Simulation summary

| Compound | Space group | Method | Remark | Energy of mixing from MgSc2In and CdSc2In in the P4/mmm structure [meV/atom] |
|---|---|---|---|---|
| monoclinic Mg2CdSc6In3 | #12 | AM05 | doubtful: it includes the strain energy of another functional's geometry | 6.372 |